Calculated properties

Calculations on a Si dangling bond (backed by three O) with added F near the interface of SiO2 on Si(001) under 1.5% biaxial tension (3.6 Å into the amorphous SiO2 from interface 2) with HSE (remark: one site in one model; the site was built around H, so may be tight; a lower structure may be missing; not checked against measurements) yield a F binding energy (positive if bound) relative to interstitial F 5.2 Å into amorphous SiO₂, Fermi level at the VBM of Si of 4.17 eV, a F binding energy (positive if bound) relative to interstitial F 5.2 Å into amorphous SiO₂, Fermi level at mid-gap of Si of 3.73 eV and an energy gained by binding F, relative to interstitial F 5.2 Å into a-SiO₂, for EF at the Si conduction-band edge of 3.29 eV.
Calculations on Pd on a lattice site (Pd_C) in carbon (space group Fd3̄m, #227) (charge -2, spin 1, about C3v symmetry, nucleus: C with 4 C at 1.47 to 1.56 Å, 2.66 Å from the atom with the most spin, mean of 3 alike) with HSE yield an A_iso(¹³C) of -6.28 MHz, a b(¹³C) (where A∥ = a + 2b) of 0.46 MHz, a net spin within the atom's Voronoi cell of -0.004 electrons, an integrated s spin density inside the atomic PAW sphere of -0.002 electrons and a p-orbital spin population in the atom's PAW sphere of -0.009 electrons.
With r2SCAN+rVV10, we obtain for GaN (wurtzite), Zn content 16.7% and Sn content 16.7% of cation sites (stress-free, one quasi-random Ga32Zn8Sn8N48 cell, uniform polarization reversal through the layered hexagonal structure) a V‡ per cation site of 23.54 Å3, a c/a ratio at the saddle point of 1.420 and a calculated band gap (at the transition state) of 0.68 eV.
Calculations on C on Al's site next to Zn on Al's site in alpha-Al2O3 (space group R-3c) (charge +3, spin 3/2, about C3 symmetry, nucleus: Zn with 3 O at 1.88 Å, part of the defect, 5.19 Å from the atom with the most spin) with HSE (remark: a state with opposed spins is lower; the ground state is unsure; the isotropic part lacks core polarization) yield a ⁶⁷Zn principal hyperfine coupling constant (smallest in magnitude) of 0.01 MHz, a middle ⁶⁷Zn A-tensor principal value (ordered by magnitude) of 0.01 MHz and a largest-magnitude principal value of the ⁶⁷Zn hyperfine tensor of 0.10 MHz.
Calculations on the aqueous cleavage of the Ge-O bond of Ge(GeH3)2(OH)-OGeH3 (a cluster model of germanium's native oxide) by water (3 further explicit waters, in pure water, direct path with no adduct) with PBE0-D3(BJ)/SMD//B3LYP-D4 (remark: this method missed its lab check) yield a reactant-complex free energy at 25 °C, referenced to the free reactants of 6.2 kJ/mol, a Gibbs energy of activation Δ‡G at 25 °C referenced to the separated reactants (Ge–O bond making and breaking, 2 hydrogen transfers) of 90.3 kJ/mol and a Gibbs energy ΔG of the post-reactive complex relative to the reactants at infinite separation (25 °C) of 13.0 kJ/mol.
Calculations on the etch step (*O)2Si(OH)2 + H2O(g) → (*O)Si(OH)3 + *OH (H2O breaking the Si-O back bond; once the site has reacted with 1 H2O) on a-SiO₂ (1.4 free OH nm⁻²) (at the Si that starts bonded to O at 1.61, O at 1.62, O at 1.63 and O at 1.63 Å, whose 1.63 Å bond breaks, 1.45 nm² cell) with transition-state theory on RPBE//r2SCAN+rVV10 (remark: r2SCAN+rVV10 missed its lab check on barriers; a higher saddle may lie on the way; one patch of a glass that a learned potential made; one site of one small amorphous model; the surface is metastable, as it has a lower form) yield a log10 reaction rate (s⁻¹ per free site, from gas, 1 Torr, 25 °C) of -19.1, a log10 reaction rate (s⁻¹ per free site, from gas, 1 Torr, 250 °C) of -10.3 and a log10 reaction rate (s⁻¹ per free site, from gas, 1 Torr, 600 °C) of -5.5.
Calculations on an Y-on-Ge substitution complexed with an O vacancy (Y_Ge–V_O) in alpha-quartz germanium oxide (space group P3₁21, #152) (charge +1) with r²SCAN yield a Bader charge of one Ge atom 2.1 Å from the defect center of 2.47 e, an average net Bader charge of 2 oxygen atoms at a distance of 2.2 Å from the defect centre of -1.25 e, a Bader charge of one O atom 2.3 Å from the defect center of -1.30 e, a Bader charge of one O atom 2.8 Å from the defect center of -1.28 e, a Bader charge of one O atom 3.1 Å from the defect center of -1.27 e and a Bader charge of one O atom 3.3 Å from the defect center of -1.27 e.
With r²SCAN, we obtain for He at an interstitial site (Heᵢ) in aluminum (space group Fm3̄m, #225) (most stable site, He next to 6 Al, He taken from He gas) (remark: not checked against measurements) a solution energy E_sol excluding zero-point energy of 3.83 eV and a ZPE-corrected solution energy of 3.92 eV.
With r²SCAN, we obtain for Si migration by the vacancy mechanism in PtAl2 (space group Fm-3m) (on Al's site, paired with a vacancy of Al) (remark: this method missed its lab check) a diffusion activation energy at constant vacancy concentration of 1.38 eV.
Calculations on an Ir-on-C substitution (Ir_C) in niobium(IV) carbide (space group Fm3̄m, #225) with r²SCAN (remark: not checked against measurements) yield a dissolution energy of Ir with bulk Ir and diamond as reference states of 4.21 eV.
Calculations on off-center substitutional O at the Pt site in diplatinum silicide (space group I4/mmm, #139) with r²SCAN (remark: not checked against measurements) yield a formation energy relative to the most stable O site in the extreme Pt-rich limit, where a native defect has zero formation energy of 0.03 eV.
With DD-PBE0 on HSE06 geometries, we obtain for Au on a lattice site complexed with S on a lattice site (Au_Si–S_Si) in silicon-I (charge +1, spin 1, about C3v symmetry, nucleus: Si with 4 Si at 2.35 to 2.36 Å, 7.7 Å from the atom with the most spin, mean of 6 alike) (remark: the ground state is unsure; the isotropic part lacks core polarization) an isotropic part of the ²⁹Si hyperfine tensor of -3.37 MHz and an A_dip(²⁹Si) (A∥ = A_iso + 2A_dip) of -1.11 MHz.
Calculations on an O atom (bonded to 3 In and 1 Ga; 2.43 Å from the defect) at an O vacancy (charge 0; the missing O was bonded to 2 In and 2 Ga; nearest metals Ga at 1.5 Å, Ga at 1.7 Å, In at 2.5 Å, In at 2.7 Å and In at 3.6 Å) in a-In-Ga-O (cation ratio In:Ga = 3:1) with HSE06 on r2SCAN geometries (remark: such values missed their lab check; a learned potential made the glass) yield a ¹⁷O C_Q of -3.02 MHz.
With r2SCAN on HSE06 geometries, we obtain for a N-on-O substitution complexed with a N-on-O substitution (N_O–N_O) in o-hafnium dioxide (space group Pca2₁, #29) (charge +1, spin 1/2, on the O site with 3 Hf at a mean 2.10 Å and the O site with 3 Hf at a mean 2.10 Å, about C1 symmetry, nucleus: O with 4 Hf at 2.10 to 2.31 Å, 2.52 Å from the atom with the most spin) (remark: the electron may be partly the host's own; in a test radical the isotropic part was over 25% off the all-electron value) a ¹⁷O hyperfine coupling (Axx + Ayy + Azz)/3 of -4.12 MHz and an anisotropic ¹⁷O hyperfine coupling constant b (A∥ = a + 2b) of -1.69 MHz.
With binary-encounter-Bethe (BEB) theory on G0W0 levels//ωB97X-D3(BJ), we obtain for gaseous As(vinyl)3 (name: trivinylarsine) (remark: this method missed its lab check) a maximum total EI cross section of 20.1 Å².
With HSE06 ΔSCF on r2SCAN geometries, we obtain for a-InGaZnO₄ (cooling rate 3 K/ps) (defect-free) (remark: such values missed their lab check; a learned potential made the glass) a highest value over 8 quenched samples of the change in the mean O 1s less In 3d binding-energy difference relative to crystalline In₂O₃ of 0.18 eV, a 1σ spread of the change in the mean binding energy difference (O 1s − In 3d) across 8 quenched samples of 0.07 eV, an average over 8 quenched samples of the change in the mean O 1s less Zn 2p binding-energy difference relative to crystalline ZnO of -0.29 eV, a ΔΔE_B(O 1s − Zn 2p), atom-averaged, relative to crystalline ZnO, lowest of 8 quenched samples of -0.41 eV, a highest value over 8 quenched samples of the change in the mean O 1s less Zn 2p binding-energy difference relative to crystalline ZnO of -0.11 eV and a 1σ spread of the change in the mean binding energy difference (O 1s − Zn 2p) across 8 quenched samples of 0.1 eV.